First-principles data

Q: What does r2SCAN+rVV10 give for CsLiI2(100) (No. 129) (11.0 Å slab) (remark: doubtful: it includes the strain energy of another functional's geometry)?
A: The surface formation energy is 0.2 J/m2.

Task: estimate the HISS result for the (100) surface of Y5SnSe4 (I4/m) (13.7 Å film) (remark: doubtful: it includes the strain energy of another functional's geometry).
Answer: surface formation energy 0.8 J/m2

Q: What does HISS give for ZrNbNO3(100) (No. 4) (5.0 Å slab) (remark: doubtful: it includes the strain energy of another functional's geometry)?
A: The surface formation energy is 1.3 J/m2.

Q: What does HISS give for ScCuIn(10-10) (No. 189) (19.0 Å slab) (remark: doubtful: it includes the strain energy of another functional's geometry)?
A: The surface formation energy is 1.5 J/m2.

Q: What does HSE06 give for RbKAuAs(110) (No. 40) (9.7 Å slab) (remark: doubtful: it includes the strain energy of another functional's geometry)?
A: The surface formation energy is 0.5 J/m2.

Task: estimate the PBEsol result for MgZn3S3Se(11-20) (No. 156) (7.8 Å slab).
Answer: surface formation energy 0.5 J/m2

Q: What does PET-OMat-S (machine-learned potential) give for the (10-10) surface of SrMgAu2Ga2 (P-3m1) (7.7 Å film)?
A: The surface formation energy is 0.8 J/m2.

Q: What does PBEsol give for dirubidium oxide(11-20) (No. 166) (8.3 Å slab)?
A: The surface formation energy is 0.3 J/m2.

Q: What does PBEsol give for Sr2AlBiO6(100) (No. 87) (8.3 Å slab)?
A: The surface formation energy is 1.2 J/m2.

Task: estimate the PBEsol result for CaLaRh4In2(11-20) (No. 187) (11.3 Å slab).
Answer: surface formation energy 1.2 J/m2

Q: What does r2SCAN+SOC give for VIr8(100) (No. 139) (8.1 Å slab) (remark: doubtful: it includes the strain energy of another functional's geometry)?
A: The surface formation energy is 3.2 J/m2.

Task: estimate the r2SCAN result for PdCo2NiGe2(11-20) (No. 156) (4.0 Å slab) (remark: doubtful: it includes the strain energy of another functional's geometry).
Answer: surface formation energy 1.3 J/m2

Task: estimate the BEEF-vdW result for Ge3C(100) (No. 44) (9.3 Å slab) (remark: doubtful: it includes the strain energy of another functional's geometry).
Answer: surface formation energy -0.2 J/m2

Task: estimate the HSE06 result for the (100) surface of NbSiSb (P4/nmm) (7.3 Å film) (remark: doubtful: it includes the strain energy of another functional's geometry).
Answer: surface formation energy 1.8 J/m2

Task: estimate the MACE-MPA-0 (machine-learned potential) result for SrAuAs(11-20) (No. 187) (6.6 Å slab).
Answer: surface formation energy 0.7 J/m2

Q: What does r2SCAN give for Ti2Ni2Al(100) (No. 127) (10.1 Å slab)?
A: The surface formation energy is 2.5 J/m2.

Q: What does MACE-MPA-0 (machine-learned potential) give for Ta5Co(100) (No. 12) (19.2 Å slab)?
A: The surface formation energy is 2.7 J/m2.

Task: estimate the r2SCAN+rVV10 result for the (001) surface of Fe2Ir (C2/m) (11.7 Å film).
Answer: surface formation energy 3.0 J/m2

Task: estimate the r2SCAN result for Co2WSi2(100) (No. 139) (7.0 Å slab).
Answer: surface formation energy 2.5 J/m2

Q: What does r2SCAN give for the (110) surface of Co2Pt2NiAl (P4mm) (3.8 Å film)?
A: The surface formation energy is 2.0 J/m2.

Q: What does HSE06 give for Hf2NbWC4(010) (No. 12) (6.3 Å slab) (remark: doubtful: it includes the strain energy of another functional's geometry)?
A: The surface formation energy is 3.3 J/m2.

Task: estimate the HISS result for the (100) surface of LaCoNiAs2 (I-4m2) (8.1 Å film) (remark: doubtful: it includes the strain energy of another functional's geometry).
Answer: surface formation energy 1.0 J/m2

Task: estimate the r2SCAN+SOC result for In2Ga2BAs5(010) (No. 8) (7.9 Å slab) (remark: doubtful: it includes the strain energy of another functional's geometry).
Answer: surface formation energy 0.5 J/m2

Q: What does SevenNet-l3i5 (machine-learned potential) give for Mg2Sc3Pd4(0001) (No. 164) (8.7 Å slab)?
A: The surface formation energy is 0.8 J/m2.

Q: What does PBEsol give for AgCd2AlSe4(100) (No. 121) (15.0 Å slab)?
A: The surface formation energy is 0.6 J/m2.

Task: estimate the HISS result for SrCaAuAg(110) (No. 216) (7.9 Å slab) (remark: doubtful: it includes the strain energy of another functional's geometry).
Answer: surface formation energy 0.5 J/m2

Q: What does PBEsol give for Ce2N2Se(11-20) (No. 164) (5.8 Å slab)?
A: The surface formation energy is 1.1 J/m2.

Task: estimate the PET-MAD-S 1.6 (machine-learned potential) result for Mg2PdAl(0001) (No. 194) (8.6 Å slab).
Answer: surface formation energy 0.9 J/m2

Q: What does r2SCAN+SOC give for La3Pd2Si2N3(100) (No. 139) (5.8 Å slab) (remark: doubtful: it includes the strain energy of another functional's geometry)?
A: The surface formation energy is 1.4 J/m2.

Task: estimate the PBEsol result for the (110) surface of HfTiMoCo (F-43m) (6.6 Å film).
Answer: surface formation energy 2.5 J/m2

Task: estimate the PBEsol result for AgCuNiSn(010) (No. 40) (4.5 Å slab).
Answer: surface formation energy 1.0 J/m2

Task: estimate the r2SCAN result for LaRh6In5(010) (No. 65) (20.4 Å slab).
Answer: surface formation energy 1.4 J/m2